Computed values

At the MS0 level, CsMnFeO6 [P312] (remark: doubtful: it includes the strain energy of another functional's geometry) shows an energy relative to the P-31m order of 6.011 meV/atom.
According to MACE-MPA-0 (machine-learned potential), the titanium vanadium sulfide TiVS$_2$ [P$\bar{3}$m1, no. 164] has an energy relative to the P-31m order of 10.73 meV/atom.